Calculated properties

ωB97X-D3(BJ) predicts that gaseous Mo(CO)4(py)⁺ (doublet, cation of: tetracarbonyl(pyridine)molybdenum) has a shortest Mo-C distance (center to ligand) of 1.984 Å, a longest Mo-C distance (center to ligand) of 2.100 Å, a Mo-N distance of 2.209 Å, a smallest C-Mo-C angle of 84 degrees, a largest C-Mo-C angle of 179 degrees and a smallest C-Mo-N angle of 89 degrees.